DFT results

a free pair of neutral iron and lead atoms (state: lowest found, energy reference: free atoms) was studied in scalar-relativistic CCSD(T) (remark: not checked against measurements), where its E_int at R = 0.8 Å equals 476.9 eV and its E_int at R = 0.9 Å equals 297.4 eV.